One impact of a neutral 25 eV F atom on clean Si(100) (p(2×2), buckled dimers) (incidence along the surface normal, impact parameter 1.79 Å with respect to first-layer Si and 0.84 Å with respect to Si at 1.4 Å depth, surface temperature 0 K, depth counted downward from the top host atom) was studied in r2SCAN molecular dynamics (remark: one trajectory, not a mean), where its Ek(projectile) at t = 0.6 fs equals 26.00 eV, its Ek(projectile) at t = 4.4 fs equals 26.55 eV, its Ek(projectile) at t = 8.2 fs equals 27.48 eV, its Ek(projectile) at t = 12 fs equals 28.22 eV, its Ek(projectile) at t = 15.7 fs equals 27.54 eV and its Ek(projectile) at t = 19.5 fs equals 24.33 eV.